a Si vacancy with added 3 H near the interface of Si3N4 on Si(001) (1.2 Å into the Si from interface 1) was studied in r²SCAN (remark: one site in one model; this method missed its lab check), where its equilibrium Si-H bond length, charge state 0 equals 1.488 Å, its harmonic Si–H stretching wavenumber in charge state 0 equals 2174 1/cm, its anharmonic Si-H stretch wavenumber, charge state 0 equals 2094 1/cm, its harmonic Si-D stretch wavenumber at charge state 0 equals 1564 1/cm and its ν_anh(Si-D), charge 0 equals 1523 1/cm.
Within r²SCAN, an O vacancy with added H and F near the interface of SiO2 on Si0.75Ge0.25(001) strained to Si (0.3 Å into the Si0.75Ge0.25 from interface 1) (remark: one site in one model; this method missed its lab check) is found to have an equilibrium Si-H bond length, charge state 0 of 1.474 Å, a harmonic Si–H stretching wavenumber in charge state 0 of 2257 1/cm, an anharmonic Si-H stretch wavenumber, charge state 0 of 2190 1/cm, a harmonic Si-D stretch wavenumber at charge state 0 of 1624 1/cm and a ν_anh(Si-D), charge 0 of 1589 1/cm.